Computed values

compound	space group	system	theory	remark	result
intermetallic InSn	Pmmn, orthorhombic	-	PBEsol+SOC	-	average DOS within approximately ±0.4 eV of the Fermi level 0.476 states/eV per atom
zirconium ruthenium germanide Zr₄Ru₇Ge₆	Im3̄m, cubic	neutral point defect Vac(Ru) (12-fold site), 34-site supercell, all Δμ = 0 relative to the elemental phases	PBEsol	-	ΔE_f 1.69 eV
WSb₂S (110) surface	C2/m, monoclinic	film 12.5 angstroms in thickness	r2SCAN+SOC	doubtful: it includes the strain energy of another functional's geometry	surface energy 0.86 J/m^2
potassium manganese selenide K₂MnSe₂	Ibam, orthorhombic	point defect Zn(Mn), 1 out of 6	PBEsol	not the ground state	total spin magnetic moment of the cell 25 μB; largest atomic spin magnetic moment 4.216 μB
CsKC₂N₁₀O₄	P1, triclinic	-	r²SCAN	doubtful	conduction-band effective mass 7.07 m₀
palladium antimonide Pd₃Sb₂	Ibam, orthorhombic	(010) facet, film 10.9 angstroms in thickness	PBEsol	-	surface energy 0.73 J/m^2
zirconium titanium platinum silicide ZrTi₂Pt₃Si₃	P3m1, trigonal	(112̄0) facet, film 4.2 angstroms in thickness	WC	doubtful: it includes the strain energy of another functional's geometry	surface energy 2.20 J/m^2
lanthanum zinc oxide La₄Zn₂O	I4/mmm, tetragonal	(001) facet, film 21.8 angstroms in thickness	HSE06	-	calculated electronic band gap 0.00 eV
indium aluminum sulfide InAlS₂	I4/mcm, tetragonal	(100) facet, film 7.8 angstroms in thickness	PBEsol	-	surface energy 0.14 J/m^2
intermetallic MgZrNi₂ (010) surface	Amm2, orthorhombic	film 10.1 angstroms in thickness	PBEsol	-	surface energy 1.80 J/m^2
yttrium bismuth oxide YBiO₃	C2/c, monoclinic	point defect Zr(Bi), 1 out of 8	LDA	doubtful: it includes the strain energy of another functional's geometry	substitution energy E_sub -6.04 eV
cadmium mercury telluride Cd₂HgTe₃	Imm2, orthorhombic	(010) facet, film 13.8 angstroms in thickness	r²SCAN	-	calculated direct band gap 1.139 eV
TaSe2	P-6m2	-	HSE06+D3(BJ)	-	average DOS within approximately ±0.4 eV of the Fermi level 0.534 states/eV per atom
titanium platinum germanide TiPtGe₂	Pmc2₁, orthorhombic	-	PET-OMat-S (machine-learned potential)	-	compression modulus 123 GPa
TiRuRhAl	F-43m	Zn substituting for Al, 1 in 8	HSE06	-	substitution energy E_sub 1.87 eV
Zr₂CN	P3m1, trigonal	neutral point defect Vac(Zr) (site 3 of 6), 36-site supercell, all Δμ = 0 relative to the elemental phases	MS-B86bl	doubtful: it includes the strain energy of another functional's geometry	ΔE_f 5.89 eV
Ti2C	I41/amd	Ru substituting for Ti, 1 in 16	PBEsol	-	cell length a 5.996 Å; unit-cell parameter c 8.506 Å; mean distance between the dopant and its 3 nearest neighbours 2.068 Å; relative variation of the volume per atom -2.106 %
intermetallic Mg₃Ga	R3̄m, rhombohedral	neutral point defect Vac(Mg) (site 1 of 2), 32-atom supercell	PBEsol	-	average DOS within approximately ±0.4 eV of the Fermi level 0.381 states/eV per atom
Zr₆N₆TeS₂	P3̄1m, trigonal	-	PBEsol	-	cell volume per atom 15.0 Å3/atom
intermetallic BaSr₄Ca₈	C2/m, monoclinic	-	r2SCAN+SOC	doubtful: it includes the strain energy of another functional's geometry	formation enthalpy 0.02 eV/atom
intermetallic CaIrGaAl (001) surface	C2/m, monoclinic	film 14.2 angstroms in thickness	vdW-DF-cx	doubtful: it includes the strain energy of another functional's geometry	surface energy 1.32 J/m^2
tin platinum sulfide Sn₂PtS₆	C2/m, monoclinic	ultrathin sheet, 1-layer	r2SCAN+D3(BJ)+SOC	-	conduction-band effective mass 0.78 m₀
Mo₂GaC MAX phase	-	point defect Cr(Ga), 1 out of 8	r²SCAN	-	average DOS within approximately ±0.4 eV of the Fermi level 0.581 states/eV per atom; near-E_F spin polarization 8.62 %; total spin magnetic moment of the cell 3.529 μB; largest atomic spin magnetic moment 3.555 μB
yttrium silver sulfide YAgS₂	P3m1, trigonal	(112̄0) facet, film 4.0 angstroms in thickness	HSE06	-	average nearest-neighbour interatomic distance 2.524 Å; z_max − z_min of the slab's atomic positions 2.497 Å; closest atom–atom distance 2.472 Å